{"formula": "clean c-TaN(100) with a distorted structure", "case": "reacted SnCl4 (split into Cl2Sn (on Ta) and 2 × Cl (on Ta)), coverage 0.65 per nm²", "xc": "r2SCAN on r2SCAN+rVV10 geometries", "remark": "the thin slab distorts; the surface is metastable, as it has a lower form; other products may be lower", "work function with the adsorbate [eV]": 4.43}